## C14H15NO2 (space group P-1)
r2SCAN+rVV10 results
formation energy: -0.13 eV per atom

## Ca-Rh-Ag compound Ca₂RhAg (space group Fm3̄m, cubic)
r²SCAN results
states at the Fermi level: 0.31 per eV per atom

## ScPO4 (space group Cmcm)
r²SCAN results
gap slope with pressure: 16.1 meV/GPa
calculated gap slope with log volume: -1.54 eV
calculated least direct gap slope with log volume: -0.59 eV
hydrostatic bulk modulus: 95.6 GPa

## BaAt2·2H2O (space group C2/c)
r2SCAN shifted to the HSE06 gap with spin–orbit coupling results
onset of direct absorption at 1 per μm: 2.98 eV
calculated onset above band gap: 0.15 eV
onset of direct absorption at 10 per μm: 4.03 eV
direct absorption at 589 nm: 0.00 per μm
efficiency of an ideal solar cell 0.5 μm thick by direct absorption: 4.8 %

## Ba2Sr3CaTe6 (space group C2/m)
r2SCAN+rVV10 results
elastic constant (C44): 36.4 GPa
elastic constant (C55): 18.2 GPa
elastic constant (C66): 15.8 GPa
elastic constant (C15): 9.2 GPa
elastic constant (C25): -5.1 GPa
elastic constant (C35): -4.4 GPa

## titanium niobium carbide (TiNb₃C₄) (space group Cmmm, orthorhombic)
r²SCAN results
electrons per atom (filled shells, Ti 3d): 2.7
band centre from the Fermi level (filled shells, Ti 3d): -3.72 eV
electrons per atom (filled shells, Nb 4d): 3.9
electrons per atom (filled shells, C 2p): 3.3
band centre from the Fermi level (filled shells, C 2p): -4.26 eV

## Pt3Zn (space group C2/m)
r²SCAN results
unscreened plasma energy of free electrons: 5.91 eV
least unscreened plasma energy over polarisations: 4.78 eV
plasmonic quality −ε1/ε2 at 633 nm: 0.56
sunlight absorbed by an opaque piece: 30 %
daylight through a 10 nm film: 23 %
width of hyperbolic range: 0.00 eV

## Ni-Ru-Al compound NiRu₃Al₄ (space group Pmmm, orthorhombic)
r²SCAN results
reflectance (450 nm): 46 %
reflectance (550 nm): 43 %
reflectance (633 nm): 45 %
reflectance (650 nm): 45 %

## Y2Pt3ZnSi4 (space group P-4m2)
r²SCAN results
nearest neighbours (Pt–Si): 2.38 Å
nearest neighbours (Zn–Si): 2.50 Å
nearest neighbours (Y–Si): 3.11 Å

## Ba₆Bi₂Te₃O₁₈ (space group Immm, orthorhombic)
r²SCAN results
density: 6.88 g/cm³

## Sr-Pt-In compound Sr₃PtIn (space group C2/m, monoclinic)
r²SCAN results
remark: metallic, and in good metals electrons carry most of the heat
bulk over shear modulus: 2.23
longitudinal sound speed: 2.91 km/s
transverse sound speed: 1.54 km/s
mean sound speed: 1.72 km/s
Debye temperature: 156 K
minimum lattice thermal conductivity: 0.31 W/(m K)

## strontium rhodium tin antimonide (Sr₂Rh₄Sn₃Sb) (space group P4̄m2, tetragonal)
r²SCAN results
field gradient Vzz (Sr): 1.17 ×10²¹ V/m²
field gradient's asymmetry (Sr): 0.74
quadrupole coupling size (Sr): 8.61 MHz
highest NQR line (Sr): 1.37 MHz
field gradient Vzz (Sb): -14.7 ×10²¹ V/m²
field gradient's asymmetry (Sb): 0.00